With r2SCAN50, we obtain for a germanium substitutional on phosphorus (Ge_P) in monoclinic CaPS3 (P21/c) (on 1 of 8 sublattice sites) a calculated E_LUMO − E_HOMO of 3.486 eV, a M_tot per cell of 1 Bohr magnetons and a highest spin moment of any atom of 0.122 Bohr magnetons.
With HSE, we obtain for a tin substitutional on indium (Sn_In) (site 6 of 6) in monoclinic In6GaAs7 (Cm) (on 1 of 18 sublattice sites) a calculated E_LUMO − E_HOMO of 0.000 eV.
Calculations on an antimony substitutional on selenium (Sb_Se) (site 2 of 4) in triclinic In5Ga3Se4S4 (P1) (on 1 of 8 sublattice sites) with rVV10 (remark: doubtful: the moment doesn't fit the electron count, so bands are partly filled on this k-mesh) yield a calculated E_LUMO − E_HOMO of 0.000 eV.
With HSE, we obtain for a platinum substitutional on zinc (Pt_Zn) in kesterite-type Cu2ZnGeTe4 (on 1 of 4 sublattice sites) a calculated E_LUMO − E_HOMO of 0.000 eV.
With TASK, we obtain for a neutral Zr interstitial in ZrSnS2Te2 (Cm) (24-atom cell) a calculated E_LUMO − E_HOMO of 0.000 eV.
Calculations on a molybdenum substitutional on vanadium (Mo_V) in orthorhombic VSe (Cmcm) (on 1 of 16 sublattice sites) with GGA-PBEsol yield a calculated E_LUMO − E_HOMO of 0.000 eV.
With r²SCAN, we obtain for a selenium substitutional on nitrogen (Se_N) in monoclinic Ga4NP2As (Pm) (on 1 of 4 sublattice sites) a calculated E_LUMO − E_HOMO of 0.000 eV.
With PBEsol+D3(BJ), we obtain for a silicon substitutional on nitrogen (Si_N) in orthorhombic InGaNAs (Pmc21) (on 1 of 8 sublattice sites) (remark: doubtful: the moment doesn't fit the electron count, so bands are partly filled on this k-mesh) a calculated E_LUMO − E_HOMO of 0.000 eV.
With HSE, we obtain for a neutral antimony vacancy (V_Sb) (site 5 of 5) in orthorhombic In4Ga4As3Sb5 (Pmm2) (calculated in a cell of 32 atoms) a calculated E_LUMO − E_HOMO of 0.000 eV.
Calculations on a silicon substitutional on boron (Si_B) in orthorhombic BaBF5 (Pmn21) (on 1 of 4 sublattice sites) with GW (G0W0 from r2SCAN) yield a calculated E_LUMO − E_HOMO of 5.341 eV.
Calculations on CaTl2O4 (Cmcm) with rVV10 yield a calculated E_LUMO − E_HOMO of 0.043 eV.
Calculations on an arsenic substitutional on tellurium (As_Te) (site 1 of 2) in monoclinic Cu2HgSiSTe3 (Cm) (on 1 of 12 sublattice sites) with SOGGA yield a calculated E_LUMO − E_HOMO of 0.000 eV.
With r²SCAN, we obtain for a neutral sulfur antisite on the selenium site (S_Se) in trigonal Hg2SSe (P3m1) (calculated in a cell of 36 atoms) a calculated E_LUMO − E_HOMO of 0.000 eV.
Calculations on a neutral Ga vacancy (site 1 of 2) in Ga2AlB2As5 (R3m) (30-atom cell) with r2SCAN+D3(BJ) yield a calculated E_LUMO − E_HOMO of 0.000 eV.
With HSE, we obtain for a mercury substitutional on aluminum (Hg_Al) in monoclinic Sr3Al2Ge4 (C2/m) (on 1 of 6 sublattice sites) a calculated E_LUMO − E_HOMO of 0.000 eV.
Calculations on a germanium substitutional on phosphorus (Ge_P) (site 4 of 4) in orthorhombic In2GaP3 (Pmm2) (on 1 of 12 sublattice sites) with HSE yield a calculated E_LUMO − E_HOMO of 0.000 eV.
Calculations on an iridium substitutional on molybdenum (Ir_Mo) in hexagonal MoSi2 (on 1 of 9 sublattice sites) with r2SCAN+rVV10 yield a calculated E_LUMO − E_HOMO of 0.000 eV.
With GGA-PBEsol, we obtain for a ruthenium substitutional on indium (Ru_In) in WZ InAs (x_Ru = 25%) a calculated E_LUMO − E_HOMO of 0.000 eV.
Calculations on an iron substitutional on manganese (Fe_Mn) in monoclinic Cs2MnCl4 (C2/m) (on 1 of 4 sublattice sites) with HSE yield a calculated E_LUMO − E_HOMO of 3.759 eV, a M_tot per cell of 1 Bohr magnetons and a highest spin moment of any atom of 4.513 Bohr magnetons.
Calculations on a cobalt substitutional on phosphorus (Co_P) in orthorhombic Mg2PN3 (Cmc21) (on 1 of 6 sublattice sites) with DSH yield a calculated E_LUMO − E_HOMO of 3.380 eV.
With GGA-PBEsol, we obtain for S substituting for As in SrAuAs (P63/mmc) (1 in 8) a calculated E_LUMO − E_HOMO of 0.000 eV.
Calculations on a neutral gallium vacancy (V_Ga) (site 2 of 4) in monoclinic Ga4Al3N5P2 (Cm) (calculated in a cell of 28 atoms) with GGA-PBEsol (remark: doubtful: the moment doesn't fit the electron count, so bands are partly filled on this k-mesh) yield a calculated E_LUMO − E_HOMO of 0.000 eV.
With GGA-PBEsol, we obtain for a neutral indium vacancy (V_In) in cubic GdCu4In (F-43m) (calculated in a cell of 24 atoms) a calculated E_LUMO − E_HOMO of 0.000 eV.
Calculations on orthorhombic Bi3InTe6 (Cmc21) with r2SCAN+SOC yield a calculated E_LUMO − E_HOMO of 0.192 eV.
With DD-r2SCANH, we obtain for a neutral chromium vacancy (V_Cr) in tetragonal Rb2CrF5 (P4/mmm) (calculated in a cell of 32 atoms) a calculated E_LUMO − E_HOMO of 3.448 eV, a M_tot per cell of 2 Bohr magnetons and a highest spin moment of any atom of 1.804 Bohr magnetons.
With HSE, we obtain for a copper substitutional on mercury (Cu_Hg) (site 1 of 3) in triclinic Ag4Hg3Sn2Se9 (P1) (on 1 of 6 sublattice sites) a calculated E_LUMO − E_HOMO of 0.000 eV.
Calculations on a neutral phosphorus vacancy (V_P) (site 3 of 7) in monoclinic In3GaAl3P7 (Cm) (calculated in a cell of 42 atoms) with HSE yield a calculated E_LUMO − E_HOMO of 0.000 eV.
Calculations on a neutral native iron interstitial (Fe_i) in monoclinic Na4FeO3 (Cc) (calculated in a cell of 48 atoms) with HSE yield a calculated E_LUMO − E_HOMO of 0.547 eV, a M_tot per cell of 26 Bohr magnetons and a highest spin moment of any atom of 3.552 Bohr magnetons.
Calculations on a neutral selenium antisite on the tungsten site (Se_W) (next to 2 S and 4 Se) in monoclinic W3MoS3Se5 (Pm) (calculated in a cell of 24 atoms) with PBE0 yield a calculated E_LUMO − E_HOMO of 0.721 eV.
With HSE06+D3(BJ), we obtain for a neutral native zirconium interstitial (Zr_i) in trigonal ZrVAt6 (P-31m) (calculated in a cell of 24 atoms) a calculated E_LUMO − E_HOMO of 0.000 eV, a M_tot per cell of 9 Bohr magnetons and a highest spin moment of any atom of 2.610 Bohr magnetons.
Calculations on a chlorine substitutional on sulfur (Cl_S) (site 2 of 2) in monoclinic Hg5S3Se2 (C2) (x_Cl = 16.7%) with HSE yield a calculated E_LUMO − E_HOMO of 0.000 eV.
Calculations on In substituting for Ga (site 4 of 4) in Ga4Al2P3Sb3 (P3m1) (1 in 12) with GGA-PBEsol yield a calculated E_LUMO − E_HOMO of 0.000 eV.